solid Ti(C6H10NO2)2(OtBu)2 (C6H10NO2 has SMILES CC([O-])=CC(=O)N(C)C), C2/c molecular crystal with 2 formula units in the primitive unit cell by r²SCAN+rVV10//rev-vdW-DF2 (remark: the same calculation in rev-vdW-DF2 missed its lab check on differences between like compounds) -> enthalpy change on sublimation at 298 K 158.0 kJ/mol
sublimation Sn3(Me)6S3(s) → Sn3(Me)6S3(g), P21/c molecular crystal with 8 formula units in the primitive unit cell by rev-vdW-DF2 (remark: this method missed its lab check on differences between like compounds; this functional's sublimation energies depend on the pseudopotentials) -> enthalpy change on sublimation at 298 K 112.5 kJ/mol
the sublimation VF5(s) → VF5(g), chain structure, space group Pnma, 8 formula units per primitive cell by r²SCAN+rVV10//rev-vdW-DF2 (remark: the same calculation in rev-vdW-DF2 missed its lab check on differences between like compounds) -> enthalpy change on sublimation at 298 K 60.9 kJ/mol